First-principles data

Compound  Case  Theory  Remark  Result
reaction [AlF3(H2O)3](aq) ⇌ [AlF3(OH)(H2O)]⁻(aq) + H2O + H⁺(aq)  -  PBE0-D3(BJ)/SMD//B3LYP-D4 with 12 explicit outer waters  the same calculation in ωB97M-V/SMD missed its lab check; the method's mean absolute error on like measurements is 2.2 log units  dissociation constant (pKa, 25 °C) 5.9
missing O atom with F added, near the boundary of amorphous SiO2 on amorphous InGaZnO4 (model 2)  0.4 Å into the amorphous SiO2 from interface 1  HSE06  one site in one model  net spin polarization N↑ − N↓ in charge state +1 0.00 Bohr magnetons; d_min of the F atom (bond to Si, q = +1) 1.64 angstrom; IAO-based partial atomic charge on F at total charge +1 -0.50 e